HSE predicts that Ru3MoN2 (ruthenium molybdenum nitride) [P3m1, trigonal] (lattice fixed to that of Ta3MoN2) (remark: doubtful: a control may not isolate what it is meant to, or may not be quite as described) has a density of states within about 0.2 eV of the Fermi level of 0.222 states/eV per atom.